Computed values

With HSE, we obtain for the (110) surface of Sr2PdAg (space group Fm-3m) (10.6 Å film) a WF of 2.40 eV. Calculations on AuCu2Zn (110) (space group Pmmm) (17.4 Å slab) with DFT-LDA yield a WF of 5.22 eV. With DFT-LDA, we obtain for a (101) film of Ti5Sb3 (~7 Å thick) a WF of 3.86 eV. With r2SCAN+SOC, we obtain for WAl (001) (space group P4/nmm) (11.6 Å slab) a WF of 3.61 eV. With HISS, we obtain for VCu2 (101) (space group I4/mmm) (9.8 Å slab) a WF of 4.40 eV. With r²SCAN, we obtain for Zr4In2N (101) (space group I41/amd) (8.7 Å slab) a WF of 3.34 eV. With r²SCAN, we obtain for a (010) film of MgCoGa2 (film thickness ~7 Å, plane indexed on the ordered lattice, In replacing the outermost Ga atoms) a WF of 4.39 eV. Calculations on the (110) surface of LiNbIrAl (space group F-43m) (8.6 Å film) with r2SCAN+SOC yield a WF of 3.63 eV. With r²SCAN, we obtain for VAu8 (110) (space group I4/mmm) (18.5 Å slab) (remark: not the ground state) a WF of 4.89 eV. With r2SCAN+D3(BJ), we obtain for Y2Au2Bi (100) (space group P4/mbm) (11.8 Å slab) a WF of 3.60 eV. With GGA-PBEsol, we obtain for Nb8Ru (101) (space group I4/mmm) (9.2 Å slab) a WF of 3.77 eV. Calculations on LaFe2PN (100) (space group Cmcm) (3.7 Å slab) with AM05 yield a WF of 3.00 eV. Calculations on Y2Ni3 (110) (space group Cmce) (8.8 Å slab) with HSE yield a WF of 3.28 eV. With HSE, we obtain for a (001) film of Ir2NiGe4 (film thickness ~11 Å, plane indexed on the ordered lattice, Ru replacing the outermost Ir atoms) a WF of 4.30 eV. With HSE, we obtain for L12 TaRh3 (111) (17.8 Å slab) a WF of 4.82 eV. With MS1, we obtain for a sheet of Ta2MoS5Se (space group Cm) (2-layer slab) (remark: doubtful) a WF of 5.93 eV. With r2SCAN+rVV10, we obtain for WMoC2 (100) (space group Imm2) (7.2 Å slab) a WF of 4.58 eV. With vdW-DF3-opt2, we obtain for RuRh2Pd (11-20) (space group R-3m) (9.4 Å slab) a WF of 4.96 eV. Calculations on the (10-11) surface of Pt2NiIn4 (space group R-3m) (7.2 Å film) with BEEF-vdW yield a WF of 4.34 eV. Calculations on Ag2CuAl2 (11-20) (space group R3m) (8.6 Å slab) with WC yield a WF of 3.96 eV. With r²SCAN, we obtain for hexagonal Fe3Ge (10-11) (12.0 Å slab) (remark: doubtful) a WF of 4.06 eV. Calculations on BaPdAgZn (11-20) (space group R3m) (11.2 Å slab) with rev-vdW-DF2 yield a WF of 3.30 eV. With HSE, we obtain for a (10-11) film of VSn (about 8 Å thick) a WF of 4.34 eV. With GGA-PBEsol, we obtain for α′-Ag3In (311) (space group Pm-3m) (6.2 Å slab) a WF of 4.22 eV.